Calculated properties

TiTaRu2 (space group P4/mmm) / MACE-MPA-0 (machine-learned potential) / enthalpy of formation -0.6 eV/atom
BaSrCuO<sub>2</sub>Br (space group R-3m), 2 + 2 superlattice / DFT (LDA) / ρ<sub>calc</sub> 4.878 g/cm^3 / mean nearest-neighbour distance 2.249 Å / unit-cell parameter a 4.088 Å / c-axis length 56.50 Å / average bond length from Ba to its 3 closest atoms 2.488 Å / average bond length from Sr to its 3 closest atoms 2.424 Å
ScNbO<sub>4</sub> (space group Cmmm) / DFT-PBE / ρ<sub>calc</sub> 4.605 g/cm^3 / mean nearest-neighbour distance 2.008 Å / unit-cell parameter a 6.708 Å / length of lattice vector b 6.921 Å / c-axis length 3.136 Å / average bond length from Nb to its 6 closest atoms 2.008 Å
SnS<sub>2</sub>, two-dimensional (2D) nanosheet, two layers, turned 180°, S over a deeper S / DFT (LDA) / ionization potential 6.8 eV
NbWGeSi<sub>3</sub> (space group Cm) / MS2 / density of states within about 0.4 eV of the Fermi energy 0.256 states/eV per atom
CdHgZn<sub>2</sub>Se<sub>2</sub>Te<sub>2</sub> (space group Pm), 1 + 1 superlattice / RPBE / electron band mass 0.05 m0
ordered MgSe<sub>0.5</sub>S<sub>0.5</sub> (space group P4/mmm), 3 + 3 superlattice / DFT-PBEsol / V/N 19 Å3/atom
Ge4S2TeSe (space group Pm), 2 + 2 superlattice / PET-MAD-S 1.6 (machine-learned potential) (remark: doubtful: it relaxed to a cell whose proportions differ from the given one's by over 8%) / enthalpy of formation -0.1 eV/atom
TiGaAl<sub>2</sub>Sb<sub>4</sub> (space group P-4m2) / rVV10 / V/N 31 Å3/atom
FeZnSb<sub>2</sub> (space group P-3m1) / DFT-PBEsol / unit-cell parameter a 4.148 Å / c-axis length 5.080 Å / ρ<sub>calc</sub> 8.000 g/cm^3 / mean nearest-neighbour distance 2.574 Å / average bond length from Zn to its 8 closest atoms 2.758 Å
ordered Sc<sub>0.5</sub>In<sub>0.5</sub>N (space group P3m1), 2 + 2 superlattice / DFT-PBE / hole conductivity effective mass (directional harmonic mean) 0.573 m0
Ti<sub>4</sub>Si<sub>2</sub>PbGe (space group Pmmm), 2 + 2 superlattice / PET-MAD-S 1.6 (machine-learned potential) (remark: doubtful: the cells may differ in a second way, such as a distortion that only some of them made, so their differences needn't come from the stated change) / enthalpy of formation -0.3 eV/atom
Ni<sub>6</sub>FePt (space group R-3m), 2 + 2 superlattice / PET-OMat-S (machine-learned potential) / V/N 12 Å3/atom
WGeSi (space group Cmmm) / rSCAN / density of states within about 0.4 eV of the Fermi energy 0.161 states/eV per atom
Sr<sub>2</sub>Ca<sub>2</sub>As<sub>2</sub>O (space group I4/mmm), 1 + 1 superlattice / DFT-r2SCAN / electron band mass 0.33 m0
NaLiTaNbO6 (space group R3), 2 + 2 superlattice / DFT-PBE (remark: doubtful) / electron band mass 1.20 m0
In<sub>2</sub>GaAlSb<sub>2</sub>As<sub>2</sub> (space group Pmm2), 2 + 2 superlattice / PET-MAD-S 1.6 (machine-learned potential) / speed of sound (shear waves, polycrystal) 2.251 km/s / elastic-constant Debye temperature T<sub>D</sub> 244.2 K
LaGe<sub>2</sub> (space group P6/mmm) / DFT (LDA) / density of states within about 0.4 eV of the Fermi energy 0.612 states/eV per atom
InGaPAs (space group Pm), 2 + 2 superlattice / CHGNet 0.3.0+D3(BJ) (machine-learned potential) / V/N 24 Å3/atom
PtNiSiGe (space group Pm), 1 + 1 superlattice / DFT-PBEsol (remark: doubtful: it includes the strain energy of another functional's geometry) / enthalpy of formation -0.5 eV/atom
Mg<sub>2</sub>CdAsP (space group Pmm2), 1 + 1 superlattice / DFT-PBEsol / average bond length from P to its 7 closest atoms 2.699 Å
MoSTe, two-dimensional (2D) nanosheet, two layers, turned 180°, S over Te / PBE+D3(BJ) (remark: doubtful) / electron affinity 3.3 eV
Ge<sub>2</sub>Sb<sub>2</sub>S<sub>5</sub>, two-dimensional (2D) nanosheet, two layers, parallel, S over Sb / r²SCAN+rVV10 / electron affinity 4.8 eV
In3AlAs2P2 (space group Amm2), 1 + 1 superlattice / DFT-PBE / hole conductivity effective mass (directional harmonic mean) 0.087 m0